First-principles data

trigonal WSiC2(11-20) (P3m1), 4.6 Å film by DFT-PBEsol -> density of states within about 0.2 eV of the Fermi energy 0.426 states/eV per atom
orthorhombic MoWO4(010) (Cmmm), 10.5 Å film by DFT (r2SCAN) -> density of states within about 0.2 eV of the Fermi energy 0.325 states/eV per atom